Calculations on W3Mo5N8 (Pmm2) (Pmm2 order with 44% unlike pairs) with AM05 yield a mean density of states in a window of roughly ±0.4 eV centred on E_F of 0.381 states/eV per atom.